First-principles data

- AlCr₂Se₆Ta in R3: DFT-PBE (remark: doubtful: it includes the strain energy of another functional's geometry) formation energy -0.60 eV/atom
- CdFeOTe in Cmmm: DFT-PBE net magnetic moment 0.00 μB/atom
- FeRu in P4/nmm, under biaxial strain of +1.5% in the (001) plane: MACE-MPA-0 (machine-learned potential) volume 12.9 Å³/atom
- O₅TiW in Pmn2₁, [100], [001] shear strain component = +1.2%: PET-OMat-S (machine-learned potential) energy relative to the unstrained cell 0.129 meV/atom, shear stress 0.237 GPa
- CHfNNb in R3m, under uniaxial strain of -1% in the [0001] direction: DFT-PBE density of states within about 0.2 eV of the Fermi level 0.339 states/eV per atom, mean Fermi velocity 6.566 10⁵ m/s, energy relative to the unstrained cell 1.335 meV/atom, uniaxial stress, positive in tension -3.608 GPa
- CrMnOS in Pm: DFT-PBE mean distance from the Cr site to its first shell of neighbours 1.923 Å
- Hg₅S₃Se₂ in R3m: DFT-PBEsol formation energy -0.18 eV/atom
- S₄Se₄V₃W in P-6m2: DFT-HSE06 net magnetic moment 0.25 μB/atom
- Co in Fd-3m: DFT-PBE net magnetic moment 1.73 μB/atom; vs experiment: Co (hexagonal): saturation moment per atom 1.715 μB (saturation moment at 0 K)
- Li2AuAlN2 in Pmn21: PET-MAD-S 1.6 (machine-learned potential) volume 11.8 Å³/atom
- Cd₂MgTe₄Zn in I-4, under biaxial strain of -1% in the (001) plane: HSE06@PBE calculated band gap 1.82 eV
- Mg₂SeTe₃Zn₂ in Pmm2: PET-MAD-S 1.6 (machine-learned potential) (remark: without LO-TO splitting) highest zone-center phonon frequency 287 cm-1